Calculated properties

Within AM05, Al5Mo (R-3c) is found to have a density of states within about 0.4 eV of the Fermi level of 0.260 states/eV per atom.
NiIr7 (Fm-3m) was studied in HSE12s (remark: doubtful: the run may have ended in a false, metastable or unconverged electronic or spin state), where its density of states within about 0.4 eV of the Fermi level equals 0.555 states/eV per atom, its spin polarisation near the Fermi level equals -19.75 % and its largest spin moment on one atom equals 1.508 μB.
Within mBEEF, Li substituting for Mg in MgPt2Ga (I4/mmm) (1 in 8) is found to have a density of states within about 0.4 eV of the Fermi level of 0.221 states/eV per atom.
A magnesium dopant on a vanadium site (Mg_{V}) in C15 Laves phase V2Ta (1 in every 16 substituted) was studied in HSE, where its density of states within about 0.4 eV of the Fermi level equals 0.694 states/eV per atom.
Within HISS, InCoIrSc (F-43m) is found to have a density of states within about 0.4 eV of the Fermi level of 0.213 states/eV per atom.
Within r²SCAN, FeWNb14 (P4/mmm) is found to have a density of states within about 0.4 eV of the Fermi level of 1.112 states/eV per atom.
Within r²SCAN, Pd substituting for Co in Ru6CoAg (P4/mmm) (1 in 4) is found to have a density of states within about 0.4 eV of the Fermi level of 1.261 states/eV per atom.
Neutral antisite palladium on the gallium sublattice (Pd_{Ga}) in Ga2PdRu (Fm-3m) (simulation box of 32 atoms) was studied in MS0, where its density of states within about 0.4 eV of the Fermi level equals 0.371 states/eV per atom.